Computed values

- H diffusion along the [1-210] symmetric tilt boundary with a (20-21) boundary plane in hcp Ru: GGA-PBEsol (remark: the same calculation in r2SCAN missed its lab check) relative energy of substitutional H, referenced to the most stable H state there 1.75 eV, relative energy of interstitial H, referenced to the most stable H state there 0.00 eV
- amorphous In-Zn oxide (In:Zn = 1:3), O atom (bonded to 1 In and 3 Zn; 3.25 Å from the defect) at an O vacancy with one H 3.4 Å away (charge -1; as H on metal; the missing O was bonded to 4 Zn; the metals nearest to the vacant site are In at 1.8 Å, Zn at 1.9 Å, Zn at 1.9 Å, Zn at 2.7 Å and Zn at 3.1 Å): r2SCAN meta-GGA (remark: such values missed their lab check; a learned potential made the glass; it may ionize in a larger cell; metals trap two of the electrons, and in HSE06 such forms are almost never as stable as charge +1) C_Q (e²qQ/h) of ¹⁷O -1.96 MHz, EFG tensor asymmetry 0.81
- zinc-blende CdTe, Ru atom occupying a Cd lattice site (Ru_{Cd}), total magnetic moment 3 μB for q = +1 and 4 μB for q = 0, metastable configuration at q = +1: HSE06 hybrid DFT (remark: a lower electronic state was found; such energies were too low in their lab check) vertical emission energy for radiative capture of an electron by the defect in charge state +1 1.06 eV, E_abs for hole photoemission to the valence band from q = +1 (vertical) 0.45 eV
- In-Ga-Zn oxide (amorphous, 2:1:2 metal atomic ratio), O atom (of those within 4 Å) whose 1s level changes most at an O vacancy (charge +2): LAK on r2SCAN geometries (remark: such values missed their lab check; a learned potential made the glass; some sites include a lasting rearrangement of the glass) mean magnitude of the ¹⁷O quadrupolar coupling constant C_Q over 31 sites 3.40 MHz, lowest absolute value of C_Q(¹⁷O) across 31 sites 1.27 MHz, maximum magnitude of the ¹⁷O quadrupolar coupling constant C_Q over 31 sites 5.72 MHz, 1σ scatter of absolute ¹⁷O C_Q values over 31 sites 1.33 MHz, 3-site mean of the magnitude of C_Q = eQV_zz/h for O-17 bound to 2 In and 1 Ga 3.51 MHz, magnitude of the ¹⁷O quadrupole coupling constant C_Q (e²qQ/h), mean of 5 sites bonded to 2 In, 1 Ga and 1 Zn 2.63 MHz
- CCHCC* → CHC* + C2* on Ir(100): optB88-vdW//rev-vdW-DF2 (remark: the same calculation in rev-vdW-DF2 missed its lab check) activation energy (Ea) relative to the adsorbed reactant state 1.43 eV
- bare (001)-oriented monoclinic ZrO2 surface, etch step Cl2(g) → Cl (on 1 O and 2 Zr) + Cl (on 1 Zr) (Cl2 breaking its Cl-Cl bond), lateral cell size: 1.07 nm²: r2SCAN+rVV10 (remark: the molecule's bond ends only stretched, and its full parting wasn't followed; the surface is metastable, as it has a lower form; charges from the smooth valence density) combined Bader charge of the atoms originally in the gas phase, with the products still adsorbed -0.45 e
- HfO2(001) (monoclinic, fluorinated, bridging F: 7.6 nm⁻²), surface Hf atom (bonded to 4 O and 2 F, and to C of the adsorbate; 1.0 Å below the adsorbate-free surface's top heavy atom) beside intact adsorbed C2H4, θ = 0.95 nm⁻²: HSE06 ΔSCF on r2SCAN+rVV10 geometries (remark: its lab check passed, but had no case like this; one of several forms of this termination; the surface is metastable, as it has a lower form; less sure for a transition metal in a compound) Hf 4f7/2 binding energy shift relative to the substrate peak 0.17 eV
- antipolar orthorhombic (Pbca) Hf0.5Zr0.5O2 doped with 12.5 cat.% Ga, charge-compensated by oxygen vacancies on 3.12% of the O sites, polar-phase (111) in-plane lattice, ε∥ = -2%, this phase in its lowest-energy epitaxial orientation, single quasirandom Hf14Zr14Ga4O62 supercell: r2SCAN+rVV10 volume/cation 32.34 Å^3, mean biaxial stress (tension positive) -4.6 GPa
- (0001) surface of β-Si3N4 bearing 6.0 NH2 and 6.0 NH per square nanometer, band of the N-H stretch of hydrogen-bonded NH bonded to two Si (one mode per cell) at the reacting site after the step N-H* + HfBr4 → N-HfBr3* + HBr, slab model with a cell area of 1.5 nm²: GGA-PBEsol (remark: not checked against measurements; the product may have lower forms) IR intensity per cell with the field normal to the surface 53 km/mol
- Si3H8(ads) → SiH3SiH2(ads) + SiH3(ads) on Si-terminated WSi2(112) (tetragonal phase) precovered with 12.9×10¹⁴ O atoms/cm², periodic surface cell of 1.24 square nanometres: rev-vdW-DF2 (remark: not checked against measurements; the surface itself rearranges; it may split as it lands; may include a further rebuilding of the surface) reaction energy at infinite separation of the adsorbed species 0.12 eV
- Ruddlesden-Popper Ba4Zr3O10, (001) film at +2% biaxial strain, space group Cmce, the ideal Ruddlesden-Popper cell's axes a ≤ b, single domain at 0 K and fixed strain: GGA-PBEsol (remark: not checked against measurements; its symmetry isn't settled) out-of-plane dielectric constant between fields of ±1 MV/cm 26.1, out-of-plane induced polarization at 1 MV/cm 2.22 μC cm⁻², out-of-plane Wst at 1 MV/cm 1.11 J/cm³
- Ge(111) surface with each topmost Ge atom bonded to one H atom, etch step (*Ge)GeF3 → *GeF + GeF2(g) (GeF2 leaving; once the site has reacted with 2 HF), lateral cell size: 1.25 nm²: transition-state theory on HSE06-D3(BJ)//r2SCAN+rVV10 with a ωB97M-V cluster correction (remark: r2SCAN+rVV10 missed its lab check on barriers) decadic logarithm of the rate coefficient in s⁻¹ for passage over the barrier at 25 °C -5.0, decadic logarithm of the rate coefficient in s⁻¹ for passage over the barrier at 250 °C 3.1, decadic logarithm of the rate coefficient in s⁻¹ for passage over the barrier at 600 °C 7.4